## W₅N₈ (P6₃/mmc, No. 194)
r2SCAN results
computed bandgap energy: 0.0 eV

## Ac₂SbN (P4/nmm, No. 129)
r2SCAN+rVV10 results
mass per unit volume: 8.20 g cm⁻³
E_compound − E_competing phases: -62 meV per atom
crystal binding energy relative to isolated atoms: 5.30 eV per atom

## SrCu3O4 (Cmmm), (121) surface
r2SCAN results
specific surface energy: 1.0 J/m^2

## PrNbRu₂ (P4/mmm, No. 123)
r2SCAN results
modulus of rigidity (G): 48.3 GPa
E: 131 GPa

## K₃Cu₃Sb₂ (R3̄m, No. 166), compare: mixture
BEEF-vdW against the same mixture results
reaction energy for formation from competing phases with the BEEF-vdW functional: 8 meV per atom

## PdAl (P2₁3, No. 198)
r2SCAN results
mass per unit volume: 7.71 g cm⁻³
E_compound − E_competing phases: -92 meV per atom
crystal binding energy relative to isolated atoms: 4.78 eV per atom
DOS at the Fermi level: 0.25 per eV per atom
expt.: PdAl (rhombohedral, R-3): density = 7.75 g/cm³ (298 K, X-ray density, X-ray diffraction)

## Rb₃BiO₃ (P2₁3, No. 198), (201) surface plane
r2SCAN results
specific surface energy: 0.3 J/m^2

## KNb₁₂C₈Se₈ (P6₃/mmc, No. 194)
r2SCAN results
incompressibility: 61 GPa

## Ca₇Cd₄Sb₄Te₅ (P3̄m1, No. 164), neutral vacancy on the Te sublattice, Te-rich regime
r2SCAN+rVV10 results
formation energy E_f: 4.7 eV

## TiS2 (R-3m)
HSE06+D3 results
E_form: -1.4 eV per atom
expt.: TiS2 (A (low-temperature solid), P-3m1): formation enthalpy = -407.1 kJ/mol (298 K)

## PbBiMn2AlO8 (Cm), (31-1) surface
r2SCAN+U+rVV10 results
remark: may be polar
specific surface energy: 1.0 J/m^2

## CuHgInTe₃ (Cm, No. 8)
r2SCAN+rVV10 results
E_form: -0.3 eV per atom

## MgTi₃O₆ (R3, No. 146)
r2SCAN results
incompressibility: 206 GPa

## CrB-type CaSi (Cmcm)
r2SCAN results
mass per unit volume: 2.39 g cm⁻³
E_compound − E_competing phases: -62 meV per atom
crystal binding energy relative to isolated atoms: 3.98 eV per atom
DOS at the Fermi level: 0.37 per eV per atom
expt.: density = 2.39 g/cm³ (orthorhombic, 298 K)

## Y₂AgGaO₅ (P31m, No. 157)
r2SCAN results
remark: or more
maximum eigenvalue of the hole effective-mass tensor: 50 m_e

## ordered GeTe₀.₂Se₀.₈ (Pm, No. 6)
r2SCAN results
magnetic moment: 0.0 Bohr magnetons per atom

## Ba2Cu2ThSe5 (C2/m), elements: metals
r2SCAN results
remark: another defect is cheaper
lowest antisite pair formation energy: 1.51 eV

## CdBe₃Se₄ (Pna2₁, No. 33), As-on-Se substitution
r2SCAN+rVV10, against HSE06's band edges results
acceptor transition level relative to the valence band maximum: 1.00 eV
depth ΔE of the deepest defect level from the closer of E_c and E_v: 1.00 eV
acceptor PL peak energy: 2.36 eV
classical capture barrier: 4.07 eV

## RaBe₂As₂ (I4/mmm, No. 139)
r2SCANh results
E_form: -0.7 eV per atom

## LiPr₂Ni₂ (Immm, No. 71), (011) surface plane
RPBE results
RPBE E_ads(N₂, molecular): -0.65 eV

## K₁₂BaY₁₃SbS₂₅ (P1, No. 1)
r2SCAN results
mean atomic volume: 26 Å3/atom

## adamite (Zn₂(AsO₄)(OH))
r2SCAN results
magnetic moment: 0.0 Bohr magnetons per atom

## La6Pd3ZnSn2 (Amm2)
r2SCAN results
mean atomic volume: 28 Å3/atom

## BiSnNb₂S₄ (P3m1, No. 156)
r2SCAN+rVV10 results
E_form: -0.9 eV per atom